Computed values

rubidium iron pyrophosphate (RbFeP2O7) [P21/c] by derived from the RPA on the spins' coupling (on r²SCAN+U's orbitals) → RPA stabilization energy of the lowest antiferro- or ferrimagnetic order over FM 6 meV per magnetic atom
BaFe2O4 [Cmc21] by derived from the RPA on the spins' coupling (on r²SCAN+U's orbitals) → RPA stabilization energy of the lowest antiferro- or ferrimagnetic order over FM 321 meV per magnetic atom
MnC6O2N6H8 [C2/m] by derived from the RPA on the spins' coupling (on r²SCAN+U's orbitals) (remark: too small to rank the orders) → RPA stabilization energy of the lowest antiferro- or ferrimagnetic order over FM -0.4 meV per magnetic atom
molybdenum(III) metaphosphate (MoP3O9) [Cc] by derived from the RPA on the spins' coupling (on r²SCAN+U's orbitals) (remark: too small to rank the orders) → RPA stabilization energy of the lowest antiferro- or ferrimagnetic order over FM 0.8 meV per magnetic atom
MnCd2Te3 [I-4m2] by derived from the RPA on the spins' coupling (on r²SCAN+U's orbitals) → RPA stabilization energy of the lowest antiferro- or ferrimagnetic order over FM 19 meV per magnetic atom
FeLa3O6 [Cmc21] by derived from the RPA on the spins' coupling (on r²SCAN+U's orbitals) (remark: too small to rank the orders) → RPA stabilization energy of the lowest antiferro- or ferrimagnetic order over FM 0.0 meV per magnetic atom
BaCaVO(PO4)2 [P21/c] by derived from the RPA on the spins' coupling (on r²SCAN+U's orbitals) (remark: too small to rank the orders) → RPA stabilization energy of the lowest antiferro- or ferrimagnetic order over FM 0.1 meV per magnetic atom
Fe4Li8O11 [P1] by derived from the RPA on the spins' coupling (on r²SCAN+U's orbitals) → RPA stabilization energy of the lowest antiferro- or ferrimagnetic order over FM 36 meV per magnetic atom
cryolite-type CuNa3F6 by derived from the RPA on the spins' coupling (on r²SCAN+U's orbitals) (remark: too small to rank the orders) → RPA stabilization energy of the lowest antiferro- or ferrimagnetic order over FM -1 meV per magnetic atom
MnZn3S4 [P-4m2] by derived from the RPA on the spins' coupling (on r²SCAN+U's orbitals) → RPA stabilization energy of the lowest antiferro- or ferrimagnetic order over FM 72 meV per magnetic atom